hexagonal TiPH [P-6m2, #187] by DFT (r2SCAN) -> volume 10.7 Å³ per atom
Cs2Ce2SeS3 [P3m1] by r2SCAN+rVV10 -> volume 32.2 Å³ per atom
V3Ni [Pm-3n] by DFT (r2SCAN) -> volume 12.5 Å³ per atom
monoclinic TaPd5 [C2/m, #12] by DFT (r2SCAN) -> volume 15.1 Å³ per atom